Calculated properties

r2SCAN meta-GGA gives BaNiIrAs2 [I-4m2] an abs(C_Q) for Ni of 10.2 MHz, a frequency of the uppermost Ni NQR line of 5.11 MHz, a V_zz at the As nucleus of -1.92 ×10²¹ V/m², an As quadrupolar asymmetry parameter η_Q of 0.47, an abs(C_Q) for As of 14.4 MHz and a frequency of the uppermost As NQR line of 7.47 MHz. r2SCAN with spin–orbit coupling gives Ruddlesden-Popper K₃Zn₂F₇ a spin splitting ΔE_VB of 0.00 meV, a VB spin-splitting coefficient α of 0.00 eV Å, a conduction band spin-splitting energy of 0.00 meV and a conduction-band spin-splitting constant α of 0.00 eV Å. r2SCAN meta-GGA predicts that Sc₂Pd₄GaAl [P3̄m1, No. 164] has an average Bader volume of Sc of 11.1 Å³, an average Bader volume of Pd of 22.3 Å³, an average Bader volume of Ga of 15.3 Å³ and an average Bader volume of Al of 9.1 Å³. r2SCAN meta-GGA gives YAu3In [Pmmn] a minimum Au–In interatomic distance of 2.67 Å, an Au–Au nearest-neighbor distance of 2.73 Å and a minimum Y–Au interatomic distance of 2.94 Å. r2SCAN+rVV10 predicts that Si₃H [R3̄m, No. 166] has an electron effective mass of 0.32 m₀. r2SCAN meta-GGA predicts that Sc₂Pd₃Au₂ [C2/m, No. 12] has an elastic shear modulus of 53.1 GPa, a Young's modulus E of 142 GPa, a ν of 0.33, a crystal density of 11.3 g/cm3, a B of 143 GPa and a Ranganathan–Ostoja-Starzewski anisotropy index of 0.74. r2SCAN meta-GGA predicts that CePaCo2P2 [P-3m1] has a Drude plasma frequency of 1.33 eV, an RMS Fermi velocity of 1.76 ×10⁵ m/s, a ρ_0 × λ of 54.7 ×10⁻¹⁶ Ω m², an ω_p,min of 1.32 eV, a plasma frequency along the direction where it is highest of 1.33 eV and a resistivity scaling figure of merit ρλ for the best axis of 51.0 ×10⁻¹⁶ Ω m². r2SCAN meta-GGA gives ZrFeSi [P4/nmm] an elastic stiffness C11 of 218 GPa, an elastic stiffness C12 of 144 GPa, an elastic stiffness C13 of 83.5 GPa, an elastic stiffness C33 of 268 GPa, an elastic stiffness C44 of 92.7 GPa and an elastic stiffness C66 of 157 GPa.